Simulation summary

| Formula | Case | Theory | Remark | E$_{F}$ relative to the CB edge (undoped host, equal number of excess electrons, jellium countercharge) [eV] |
|---|---|---|---|---|
| Zn$_{2}$SnO$_{4}$ (P$_{4122}$) with 6.25% of the Zn sites occupied by Zr (1.5×10²¹ cm⁻³) | charge-neutral periodic doping, site bonded to 6 oxygen atoms, cell fixed to the undoped r2SCAN lattice, dopant site symmetry 2, no spin-orbit interaction | TASK on r²SCAN geometries | not checked against measurements; another form is close in energy, and other methods may prefer it | 1.841 |